Simulation summary

| formula | symmetry | case | functional | remark | substitution energy [eV] |
|---|---|---|---|---|---|
| Nb | - | Zr_Nb defect, 1 in 32 | DFT-PBE | - | 0.34 |
| TaMoSe4 | - | As_Se defect (next to 1 Mo and 2 Ta) in a sheet, 1 in 24 | DFT-PBE | - | 1.67 |
| cubic SrSi2 | P4332, No. 212 | Ga_Si defect, 1 in 16 | SevenNet-l3i5 (machine-learned potential) | - | -0.22 |
| rhombohedral AlB4N4P | R3m, No. 160 | Si_B defect (site 4 of 4), 1 in 16 | DFT (LDA) | doubtful: it includes the strain energy of another functional's geometry | 4.22 |
| orthorhombic Mg7ZnS8 | Cmmm, No. 65 | Ag_Mg defect (site 1 of 4), 1 in 21 | DFT (LDA) | doubtful: it includes the strain energy of another functional's geometry | 3.70 |
| cubic ScIn3N4 | P-43m, No. 215 | As_N defect, 1 in 16 | DFT-PBEsol | - | 1.30 |
| TaMoN2 | P-3m1 | V substituting for Mo (site 1 of 2), 1 in 8 | DFT-PBE | - | -1.13 |
| AuZnGa | P31m | In substituting for Au (next to 6 Ga and 3 Zn), 1 in 9 | DFT-PBEsol | - | 1.41 |
| tetragonal Ga2AlSb3 | I-4m2, No. 119 | Zn_Ga defect, under -1% of biaxial strain in the (001) plane, 1 in 10 | SevenNet-0 (machine-learned potential) | - | 0.00 |
| rhombohedral Hf3TiC4 | R-3m, No. 166 | N_C defect (next to 3 Hf and 3 Ti), 1 in 16 | DFT-PBE | - | -1.98 |
| orthorhombic Sc5InN6 | Cmmm, No. 65 | O_N defect (site 3 of 4), 1 in 12 | MACE-MPA-0 (machine-learned potential) | - | -3.21 |
| monoclinic Ga4Al4P3As5 | Pm, No. 6 | Si_Ga defect (site 4 of 4), 1 in 8 | DFT-PBEsol | doubtful | 1.21 |